Formula & Symmetry & Case & Functional & Remark & Result \\
\hline
LaYSc$_2$O$_6$ & Cm & (001)-plane biaxial strain: -1% & DFT-LDA & - & computed energy gap 3.09 eV \\
Mg$_2$SnGeO$_6$ & R3 & - & MACE-MPA-0 (machine-learned potential) & without LO-TO splitting & highest-frequency Γ mode without LO–TO splitting 638 1/cm \\
GaAlTe$_3$ & C2/m & - & SevenNet-0 (machine-learned potential) & - & ΔH$_f$ -0.31 eV/atom \\
Sc$_2$In$_3$BN$_6$ & Cm & - & PET-OMat-S (machine-learned potential) & without LO-TO splitting & highest-frequency Γ mode without LO–TO splitting 1169 1/cm \\
Cu$_3$In$_2$GaSe$_6$ & P$\bar{4}$m2 & (001)-plane biaxial strain: +0.5% & DFT (PBEsol) & - & a 4.063 Å; c lattice constant 16.96 Å; density ρ 5.714 g/cm^3; average nearest-neighbor distance 2.435 Å; shortest bond length from Se to its first coordination sphere 2.388 Å; maximum first-shell bond length around selenium 2.612 Å \\
gamma-GaSe & R3m & -1% biaxial strain in the (0001) plane & PET-OMAD-S+D3(BJ) (machine-learned potential) & - & strain energy per atom 1.817 meV atom⁻¹; ⟨σ$_∥$⟩ (tension positive) -1.274 GPa \\
rock salt scandium mononitride & Fm$\bar{3}$m & in the HfN lattice & LDA (VWN) & - & density of electronic states g(E) within roughly 0.2 eV on either side of the Fermi level 0.029 states/eV per atom \\
zinc blende SiGe & F$\bar{4}$3m & - & MS2 & - & computed E$_g$ (direct) 2.518 eV \\
Al$_4$Te$_2$SeS & P3m1 & - & vdW-DF-C09 & - & direction-averaged hole mass m$_h$ (harmonic mean) 0.319 m0 \\
Sr$_3$HfTi$_2$O$_9$ & P4/mmm & (001)-plane biaxial strain: +1% & DFT (PBE) & - & a 4.069 Å; c lattice constant 11.92 Å; density ρ 5.733 g/cm^3; average nearest-neighbor distance 2.149 Å; shortest bond length from O to its first coordination sphere 1.920 Å; maximum first-shell bond length around oxygen 2.098 Å \\
Al$_4$NPAs$_2$ & I$\bar{4}$ & - & MACE-MPA-0+D3(BJ) (machine-learned potential) & - & ΔH$_f$ -0.62 eV/atom \\
GeSi9 & I-4 & - & Tersoff (force field) & - & wavenumber of the lowest-lying optical phonon at the Brillouin zone centre (negative if imaginary) 191.4 1/cm \\
MgIn$_2$GeO$_6$ & P$\bar{6}$m2 & pressure: 6 GPa & HSE06@PBE & - & computed energy gap 1.65 eV \\
WTiSe2Te2 & P-6m2 & +1.5% biaxial strain in the (0001) plane, other dimensions held & rev-vdW-DF2 & - & average nearest-neighbor distance 2.675 Å; shortest bond length from Ti to its first coordination sphere 2.602 Å; maximum first-shell bond length around titanium 2.602 Å \\
ZrMoCN & R3m & - & r2SCAN meta-GGA & - & density of electronic states g(E) within roughly 0.2 eV on either side of the Fermi level 0.368 states/eV per atom; ⟨v$_F$⟩ 5.014 10⁵ m/s \\
HfTaNb$_2$C$_4$ & Cmmm & pressure: 1.5 GPa & r2SCAN meta-GGA & - & density of electronic states g(E) within roughly 0.2 eV on either side of the Fermi level 0.310 states/eV per atom \\